We ran r²SCAN on the recoil ejection of H from the surface of rearranged form of amorphous HfO2 with F, then modified (added HF: 0.8 per nm²) (H knocked outward at 0° to the surface normal, starting 2.64 Å below the highest atom, 1 H-O bond to the substrate, 1.19 nm² supercell at 0 K) (remark: a learned potential made the glass) and found that its H–O bond length to the surface before the recoil is 0.97 Å, its net atomic charge from Bader analysis of the H atom about to be kicked is 0.66 e and its mean Bader charge on the bonded O neighbors before the kick is -1.31 e.